DFT results

Compound & Symmetry & System & Functional & Remark & Ionization energy [eV] & observed \\
\hline
Ca$_{4}$InSb & P4/mmm & (101) slab, slab thickness = 8.6 Å & DFT-HSE06 & doubtful: this k-mesh is coarse for a metal & 2.56 & - \\
CaBiO2I & Cmcm & (110) surface, 15.7 Å film & r²SCAN+rVV10 & - & 5.43 & - \\
CsNaPtAs$_{2}$ & Cmcm & (100) slab, slab thickness = 10.2 Å & AM05 & - & 1.49 & - \\
BiGaO$_{3}$ & Pmc2$_{1}$ & (010) slab, slab thickness = 5.9 Å & DFT-r2SCAN & - & 5.42 & - \\
HgInPSe & R3m & (11-20) surface, 6.3 Å film & DFT-PBEsol & - & 5.35 & - \\
AgCuAl2Se4 & I-42m & (100) surface, 14.0 Å film & HISS+SOC & - & 6.50 & - \\
ZrTiTe3 & P21/m & (010) surface, 7.6 Å film & DFT-r2SCAN & - & 4.72 & - \\
In$_{4}$AlP$_{4}$Sb & I-4m2 & (100) slab, slab thickness = 8.4 Å & MS0 & - & 4.68 & - \\
HfS$_{2}$Br$_{2}$ & C2/m & sheet, 1 ML & r²SCAN+D3(BJ) & - & 6.34 & - \\
pyrite-type RuS$_{2}$ & Pa-3 & (110) slab, slab thickness = 3.9 Å & DFT-PBEsol & - & 4.85 & - \\
LiAuH$_{2}$ & R-3m & (11-20) slab, slab thickness = 4.7 Å & rev-vdW-DF2 & - & 5.34 & - \\
HgZnO2 & R-3m & (10-10) surface, 5.5 Å film & r²SCAN+D3(BJ) & - & 5.17 & - \\
orthorhombic CuGeO$_{3}$ & - & sheet, 2 monolayers & HSE06+D3(BJ) & not the ground state & 8.05 & - \\
GaAl$_{4}$N$_{5}$ & I4/m & (110) slab, slab thickness = 9.1 Å & DFT-HSE06 & - & 5.51 & - \\
K$_{2}$NaCrH$_{6}$ & Fm-3m & (110) slab, slab thickness = 11.4 Å & DFT-r2SCAN & - & 4.63 & - \\
Sr$_{2}$ZnO$_{2}$I$_{2}$ & - & sheet & DFT-HSE06 & - & 6.21 & - \\
MgZnO$_{2}$ & Pmma & (100) slab, slab thickness = 6.4 Å & r²SCAN+D4 & - & 5.27 & - \\
Na2Li2NpO5 & Cm & (010) surface, 6.7 Å film & HSE12s & - & 5.56 & - \\
Cu$_{2}$ZnSiO$_{4}$ & C2/m & (010) slab, slab thickness = 7.0 Å & r²SCAN+rVV10 & - & 4.88 & - \\
Li$_{2}$Cu$_{2}$TiS$_{4}$ & I-42m & (001) slab, slab thickness = 11.2 Å & DFT-PBEsol & - & 3.81 & - \\
AmI$_{2}$ & P2$_{1}$/c & (001) slab, slab thickness = 7.6 Å & HISS & - & 5.90 & - \\
GaAlP$_{2}$ & P2/m & (001) slab, slab thickness = 6.5 Å & DFT-PBEsol & - & 5.64 & - \\
SrAuP & Immm & (100) slab, slab thickness = 4.3 Å & DFT-r2SCAN & - & 3.74 & - \\
Cu$_{2}$HgGeS$_{3}$Se & Cm & (010) slab, slab thickness = 11.7 Å & DFT-HSE06 & - & 6.24 & - \\
In$_{2}$S$_{3}$ & Cm & sheet, 2 monolayers & TPSS & doubtful & 6.43 & - \\
Hg2ZnS3 & Cmc21 & (100) surface, 18.1 Å film & DFT-PBEsol & - & 5.70 & - \\
Th2S2SeH2 & - & Ce substituting for Th in a sheet, 12.5% Ce & DFT-PBEsol & doubtful & 7.14 & - \\
BaTiS$_{4}$ & C2/c & (001) slab, slab thickness = 11.1 Å & r²SCAN+D3(BJ) & - & 5.42 & - \\
Cd2ZnSeTe2 & I-4m2 & (100) surface, 6.6 Å film & DFT-HSE06 & - & 5.74 & - \\
CsPbTlBr$_{6}$ & P312 & (11-20) slab, slab thickness = 3.8 Å & DFT-r2SCAN & - & 6.71 & - \\
AgCl & R3m & (11-20) surface, 6.3 Å film & DFT-HSE06 & - & 7.37 & AgCl (Fm-3m): ionisation energy = 7.55 eV (UPS) \\
Sr2CaBN3 & P4/mmm & (110) surface, 13.0 Å film & SCAN+rVV10 & - & 2.68 & - \\